SevenNet-0 (machine-learned potential) gives CuAu-ordered Ga$_2$PAs [P$\bar{4}$m2, #115] an incompressibility of 68 GPa.

MACE-MPA-0 (machine-learned potential) gives Sc2HfZrCo4In2 [Amm2] an incompressibility of 101 GPa.